First-principles data

When H2 adsorbed on amorphous Ta₂O₅ with 4.7 OH per nm², carrying the product of O-H* + MoO₂Br₂ → O-MoO₂Br* + HBr (10 Pa gas pressure, 1.27 nm² cell) is calculated with transition-state theory on rev-vdW-DF2//r²SCAN+rVV10 (remark: not checked against measurements; one patch of a glass that a learned potential made; the precursor's own reaction is doubtful; the reference surface relaxed to a lower form; the slab has a lower form), the log10 of the equilibrium fractional coverage by the intact molecule, ignoring reactions (250 °C) is -7.1.

We ran rev-vdW-DF2//r²SCAN+rVV10 on bis(2,4-dimethylpentadienyl)ruthenium adsorbed on a full inhibitor layer of aniline (bound by aniline → C6H6N* + ½ H2; 5.4 per nm²) on bare Cu(111) surface (1.48 nm² of surface per supercell) (remark: not checked against measurements) and found that its molecular adsorption energy (negative if bound) is -0.46 eV.

We ran optB88-vdW//r²SCAN+rVV10 on the reaction [C4H10O3Si]H* + Hf(NMe2)4 → [C4H10O3Si]Hf(NMe2)3* + HNMe2 (Hf(NMe2)4 = tetrakis(dimethylamido)hafnium) at a full inhibitor layer of butyltrihydroxysilane (bound by Si(nBu)(OH)3 → SiC4H11O3* + ½ H2; 5.4 per nm²), less one molecule per cell, on bare W(110) surface (1.48 nm² of surface per supercell) (remark: not checked against measurements; the reference layer relaxed to a lower form) and found that its transition-state energy (relative to the separated reactants) is 0.53 eV, its activation barrier (from the adsorbed state) is 1.35 eV, its reaction energy (from the separated reactants to the adsorbed products) is 0.12 eV and its reaction energy (from the separated reactants to the separated products) is 0.09 eV.

When the reaction Cl* + RuO4 → RuO4Cl* (bound by one of its O in the place of that Cl) on monoclinic HfO₂(1̄11) chlorinated to 2.3 Cl/nm² at terminal sites and 6.9 Cl/nm² at bridging sites (1.31 nm² of surface per supercell) is calculated with HSE06-D3(BJ)//r²SCAN+rVV10 (remark: r2SCAN+rVV10 missed its lab check on barriers; includes the strain of a crowded layer), the activation barrier (from the adsorbed state) is 1.29 eV and the transition-state energy (relative to the separated reactants) is 0.82 eV.

When the reaction O-H* + Ru(EtCp)2 → O-Ru(EtCp)* + EtCpH (Ru(EtCp)2 = bis(ethylcyclopentadienyl)ruthenium) at a full inhibitor layer of aniline (bound by aniline + OH* → C6H6N* + H2O; 3.3 per nm²) on hydroxylated hexagonal La2O3(0001), with 10.0 OH per nm² (1.20 nm² cell, gas at 10 Pa) is calculated with transition-state theory on ωB97M-V//r²SCAN+rVV10 (remark: not checked against measurements; from a constrained structure, not a true saddle; the slab has a lower form; the surface has many forms, and lower ones may exist; with estimated vibrations), the log10 of the rate constant of the reaction from the adsorbed state in s⁻¹ (250 °C) is -47.3.

When the reaction O-H* + Ru(PhEt)(Et-chd) → O-Ru(Et-chd)(PhEt·H)* (Ru(PhEt)(Et-chd) = (1-ethyl-1,4-cyclohexadiene)(ethylbenzene)ruthenium) on (101) face of α-cristobalite (SiO₂) bearing 4.9 single silanol groups per square nanometer (1.63 nm² of surface per supercell) is calculated with rev-vdW-DF2//r²SCAN+rVV10 (remark: r2SCAN+rVV10 missed its lab check on barriers; a lower path may exist), the activation barrier (from the adsorbed state) is 1.77 eV and the transition-state energy (relative to the separated reactants) is 0.93 eV.

We ran transition-state theory on r²SCAN+rVV10 on the reaction C8H10N* + H2 → PhNMe2 + H* at a full inhibitor layer of N,N-dimethylaniline (bound by PhNMe2 → C8H10N* + ½ H2; 2.0 per nm²) on bare Mo(110) (1.54 nm² cell, gas at 10 Pa) (remark: this method missed its lab check on layers' densities and losses; the loss may only thin the layer) and found that its log10 of the net rate per site in s⁻¹, ignoring competing reactions (150 °C) is -26.3, its log10 of the net rate per site in s⁻¹, ignoring competing reactions (250 °C) is -17.3, its log10 of the net rate per site in s⁻¹, ignoring competing reactions (350 °C) is -11.4 and its log10 of the net rate per site in s⁻¹, ignoring competing reactions (450 °C) is -7.8.

We ran optB88-vdW//r²SCAN+rVV10 on tetrakis(dimethylamido)hafnium adsorbed on a full inhibitor layer of aniline (bound by aniline → C6H6N* + ½ H2; 3.4 per nm²), less one molecule per cell, on bare W-terminated WC(0001) (0.88 nm² of surface per supercell) (remark: not checked against measurements; crowded by its periodic images; the layer has a lower form) and found that its molecular adsorption energy (negative if bound) is -1.37 eV.

When the reaction Ru(C6H6)(chd·H)* + H2 → RuH(C6H6)* + chd·H2 on amorphous Al₂O₃ with 7.2 OH per nm² after the reaction O-H* + Ru(C₆H₆)(chd) → O-Ru(C₆H₆)(chd·H)* (1.11 nm² of surface per supercell) is calculated with r²SCAN+rVV10 (remark: not checked against measurements; one patch of a glass that a learned potential made; the slab has a lower form), the reaction energy (from the separated reactants to the adsorbed products) is 0.42 eV, the reaction energy (from the separated reactants to the separated products) is 1.43 eV and the desorption energy of the gaseous product is 1.01 eV.

We ran optB88-vdW//r²SCAN+rVV10 on the reaction Si3H8 → SiH(SiH3)2* + H* on bare Ge(100), with buckled dimers (p(2×2)) (1.28 nm² cell) (remark: not checked against measurements) and found that its reaction energy (from the separated reactants to the adsorbed products) is -1.74 eV.

When H2 adsorbed on a full inhibitor layer of hexafluoroacetylacetone (enol) (bound by Hhfac → C5HO2F6* + ½ H2; 2.8 per nm²) on bare TiN(100) (1.78 nm² cell, gas at 10 Pa) is calculated with transition-state theory on rev-vdW-DF2//r²SCAN+rVV10 (remark: r2SCAN+rVV10 missed its lab check on layers' densities and losses), the log10 of the equilibrium fractional coverage by the intact molecule, ignoring reactions (250 °C) is -8.8.

When the reaction MoO2Cl2 → MoO2Cl* + Cl* at a full inhibitor layer of aniline (bound by aniline → C6H6N* + ½ H2; 3.3 per nm²) on bare Ru(101̄0) surface (0.92 nm² of surface per supercell) is calculated with optB88-vdW//r²SCAN+rVV10 (remark: not checked against measurements; an unconfirmed saddle; its electronic state is in doubt; r2SCAN+rVV10's magnetism here may be an artefact; the inhibitors move aside, over an unknown barrier), the transition-state energy (relative to the separated reactants) is -0.29 eV and the activation barrier (from the adsorbed state) is 1.09 eV.

When the reaction WF5* + H2 → WHF4* + HF on surface product of WF₆ + N-H* → N-WF₅* + HF on a-Si₃N₄ with 4.3 NH₂ and 4.3 NH sites per square nanometer (10 Pa gas pressure, 1.16 nm² cell) is calculated with transition-state theory on HSE06-D3(BJ)//r²SCAN+rVV10 (remark: not checked against measurements; its edge-sharing tetrahedra may be unusually reactive; one patch of a glass that a learned potential made; the precursor's own reaction is doubtful; the slab has a lower form), the log10 of the net rate per site in s⁻¹, ignoring competing reactions (150 °C) is -10.0, the log10 of the net rate per site in s⁻¹, ignoring competing reactions (250 °C) is -7.1, the log10 of the net rate per site in s⁻¹, ignoring competing reactions (350 °C) is -5.1 and the log10 of the net rate per site in s⁻¹, ignoring competing reactions (450 °C) is -3.7.

When bis(ethylcyclopentadienyl)ruthenium adsorbed on a full inhibitor layer of bis(dimethylamino)dimethylsilane (bound by SiMe2(NMe2)2 + H* → SiC4H12N* + C2H7N; 1.9 per nm²), less one molecule per cell, on disordered RuO2 layer on Ru(0001), with 3.8 OH per nm² (a model of ruthenium's native oxide) (1.57 nm² cell) is calculated with transition-state theory on rev-vdW-DF2//r²SCAN+rVV10 (remark: not checked against measurements; its electronic state is in doubt; one patch of a glass that a learned potential made; with estimated vibrations), the Arrhenius activation energy of molecular desorption (250 °C) is 0.72 eV, the log10 of the rate constant of molecular desorption in s⁻¹ (150 °C) is 9.6, the log10 of the rate constant of molecular desorption in s⁻¹ (250 °C) is 11.3 and the log10 of the rate constant of molecular desorption in s⁻¹ (350 °C) is 12.4.

We ran transition-state theory on optB88-vdW//r²SCAN+rVV10 on (cyclopentadienyl)tris(dimethylamido)hafnium adsorbed on amorphous InGaZnO4 with 6.9 OH per nm² (1.16 nm² cell, gas at 10 Pa) (remark: not checked against measurements; one patch of a glass that a learned potential made; the slab has a lower form) and found that its log10 of the equilibrium fractional coverage by the intact molecule, ignoring reactions (250 °C) is 0.0.

When the reaction C2H3O2* + H2 → AcOH + H* at a full inhibitor layer of acetic acid (bound by AcOH + OH* → C2H3O2* + H2O; 3.4 per nm²) on model native oxide of W: a-WO₃, 4.1 OH nm⁻² (1.46 nm² of surface per supercell) is calculated with r²SCAN+rVV10 (remark: this method missed its lab check on layers' densities and losses; from a constrained structure, not a true saddle; one patch of a glass that a learned potential made; the reference surface relaxed to a lower form), the activation barrier (from the adsorbed state) is 1.03 eV and the transition-state energy (relative to the separated reactants) is 0.92 eV.

We ran transition-state theory on ωB97M-V//r²SCAN+rVV10 on the reaction Ru(tmm)(CO)3 → Ru(tmm)(CO)2* + CO (Ru(tmm)(CO)3 = tricarbonyl(trimethylenemethane)ruthenium) on GaN(0001) with 0.75 ML OH + 0.25 ML H₂O on the surface Ga atoms (10 Pa gas pressure, 1.05 nm² cell) (remark: r2SCAN+rVV10 missed its lab check on sticking probabilities; the polar slab has an unscreened field; the slab has a lower form) and found that its log10 of the net rate per site in s⁻¹, ignoring competing reactions (150 °C) is -13.3, its log10 of the net rate per site in s⁻¹, ignoring competing reactions (250 °C) is -10.7, its log10 of the net rate per site in s⁻¹, ignoring competing reactions (350 °C) is -9.0 and its log10 of the net rate per site in s⁻¹, ignoring competing reactions (450 °C) is -7.7.

When the reaction [C4H9S]* + Ru(EtCp)2 → EtCp* + [C4H9S]Ru(EtCp) (Ru(EtCp)2 = bis(ethylcyclopentadienyl)ruthenium) at a full inhibitor layer of butanethiol (bound by BuSH + NH2* → C4H9S* + NH3; 3.4 per nm²) on 2×1 reconstruction of Si(100) with one NH₂ and one H coadsorbed on each dimer and NH₂ at the same end of every dimer in a row (10 Pa gas pressure, 1.18 nm² cell) is calculated with transition-state theory on HSE06-D3(BJ)//r²SCAN+rVV10 (remark: not checked against measurements; from a constrained structure, not a true saddle; with estimated vibrations), the log10 of the rate constant of the reaction from the adsorbed state in s⁻¹ (250 °C) is -39.6.

When the reaction PH2(tBu) → PH(tBu)* + H* (PH2(tBu) = (tert-butyl)phosphine) on Si₀.₅Ge₀.₅(100)-(2×1):Cl (1 Cl per dimer atom) (1.22 nm² of surface per supercell) is calculated with optB88-vdW//r²SCAN+rVV10 (remark: not checked against measurements; one random arrangement of the alloy), the reaction energy (from the separated reactants to the adsorbed products) is 0.15 eV.

When the reaction O-H* + Hf(MeCp)2Me(OMe) → O-Hf(MeCp)2Me* + MeOH (Hf(MeCp)2Me(OMe) = methoxo(methyl)bis(methylcyclopentadienyl)hafnium) on 4H-SiC(0001), with one OH on each top Si atom (0.98 nm² cell, gas at 10 Pa) is calculated with transition-state theory on HSE06-D3(BJ)//r²SCAN+rVV10 (remark: r2SCAN+rVV10 missed its lab check on sticking probabilities; on the hexagonally stacked one of this polytype's two terraces; with estimated vibrations), the log10 of the net rate per site in s⁻¹, ignoring competing reactions (150 °C) is -15.1, the log10 of the net rate per site in s⁻¹, ignoring competing reactions (250 °C) is -13.1, the log10 of the net rate per site in s⁻¹, ignoring competing reactions (350 °C) is -11.7 and the log10 of the net rate per site in s⁻¹, ignoring competing reactions (450 °C) is -10.7.

We ran r²SCAN+rVV10 on the reaction Hf(NMe2)4 → Hf(NMe2)3* + NMe2* (Hf(NMe2)4 = tetrakis(dimethylamido)hafnium) at a full inhibitor layer of butanethiol (bound by BuSH → C4H9S* + H*; 4.4 per nm²) on clean (010) surface of orthorhombic NiSi (Pnma, b < a and b < c) (1.13 nm² of surface per supercell) (remark: not checked against measurements; crowded by its periodic images; from a constrained structure, not a true saddle; the slab has a lower form) and found that its activation barrier (from the adsorbed state) is 4.81 eV.

When the initial uptake of bis(cyclopentadienyl)ruthenium with no inhibitor on clean TiC(100) vs. a-SiO₂ with 4.1 OH/nm² (precursor pressure of 10 Pa) is calculated with transition-state theory on optB88-vdW//r²SCAN+rVV10 (no better than guessing on published processes) (remark: r2SCAN+rVV10 missed its lab check on sticking probabilities; first steps on ideal surfaces, not a film's selectivity; one patch of a glass that a learned potential made; the slab has a lower form; this approach missed its lab check on selectivity), the log10 of the uptake rate on TiC(100) over that on SiO2 (150 °C) is 7.7 and the log10 of the uptake rate on TiC(100) over that on SiO2 (250 °C) is 5.4.

When tetrakis(dimethylamido)hafnium adsorbed on a full inhibitor layer of 3-hexyne (bound by hexyne + H* → C6H11*; 2.7 per nm²) on Mo native oxide, modeled as a-MoO₃ with 4.1 OH/nm² (1.46 nm² of surface per supercell) is calculated with HSE06-D3(BJ)//r²SCAN+rVV10 (remark: not checked against measurements; one patch of a glass that a learned potential made), the molecular adsorption energy (negative if bound) is -0.68 eV.

When the reaction HfCp(OMe)3 → C8H13HfO3* + H* (by C-H scission; HfCp(OMe)3 = (cyclopentadienyl)trimethoxohafnium) on bare C54-TiSi₂(001) slab (1.57 nm² of surface per supercell) is calculated with r²SCAN+rVV10 (remark: not checked against measurements; other bonds change too; the slab has a lower form), the reaction energy (from the separated reactants to the adsorbed products) is -3.18 eV.

When the reaction MoO2(acac)* + H2 → MoHO2* + Hacac on hydroxylated monoclinic ZrO2(-111), with 4.5 bridging OH per nm², carrying the product of O-H* + MoO2(acac)2 → O-MoO2(acac)* + Hacac (10 Pa gas pressure, 1.33 nm² cell) is calculated with transition-state theory on rev-vdW-DF2//r²SCAN+rVV10 (remark: not checked against measurements), the Arrhenius activation energy of the reaction from the adsorbed state (250 °C) is 1.43 eV, the log10 of the rate constant of the reaction from the adsorbed state in s⁻¹ (250 °C) is -2.2, the log10 of the reverse rate constant in s⁻¹ (250 °C) is 8.7, the Arrhenius activation energy of desorption of the gaseous product (250 °C) is 0.54 eV, the log10 of the rate constant of desorption of the gaseous product in s⁻¹ (250 °C) is 12.5 and the log10 of the reaction probability per collision (250 °C) is -15.5.

We ran transition-state theory on r²SCAN+rVV10 (no better than guessing on published processes) on the initial uptake of tetrakis(dimethylamido)hafnium with no inhibitor on bare tetragonal W2N(001), of the β-Mo2N type versus amorphous HfO2 with 6.7 OH per nm² (precursor pressure of 10 Pa) (remark: this method missed its lab check on sticking probabilities; first steps on ideal surfaces, not a film's selectivity; one patch of a glass that a learned potential made; the slab has a lower form; this approach missed its lab check on selectivity; uptake on W2N(001) may be too high) and found that its log10 of the uptake rate on W2N(001) over that on HfO2 (150 °C) is 0.0, its log10 of the uptake rate on W2N(001) over that on HfO2 (250 °C) is 0.0 and its log10 of the uptake rate on W2N(001) over that on HfO2 (350 °C) is 0.0.

We ran transition-state theory on rev-vdW-DF2//r²SCAN+rVV10 on aniline adsorbed on clean CoSi₂(111) surface with Si-Co-Si trilayer termination (1.10 nm² of surface per supercell) (remark: not checked against measurements) and found that its Arrhenius activation energy of molecular desorption (250 °C) is 0.91 eV, its log10 of the rate constant of molecular desorption in s⁻¹ (150 °C) is 7.0, its log10 of the rate constant of molecular desorption in s⁻¹ (250 °C) is 9.1, its log10 of the rate constant of molecular desorption in s⁻¹ (350 °C) is 10.5 and its log10 of the rate constant of molecular desorption in s⁻¹ (450 °C) is 11.5.

When the reaction Ru(tmm)(CO)3 → C7H5O3Ru* + H* (by C-H scission; Ru(tmm)(CO)3 = tricarbonyl(trimethylenemethane)ruthenium) at a full inhibitor layer of butanal (bound by butanal → C4H7O* + ½ H2; 6.1 per nm²) on bare Co(0001) (1.47 nm² cell, gas at 10 Pa) is calculated with transition-state theory on r²SCAN+rVV10 (remark: not checked against measurements; a structure isn't fully relaxed; from a constrained structure, not a true saddle; the final products' energy is unknown; the inhibitors move aside, over an unknown barrier; with estimated vibrations), the log10 of the net rate per site in s⁻¹, ignoring competing reactions (150 °C) is -57.3, the log10 of the net rate per site in s⁻¹, ignoring competing reactions (250 °C) is -46.7 and the log10 of the net rate per site in s⁻¹, ignoring competing reactions (350 °C) is -39.4.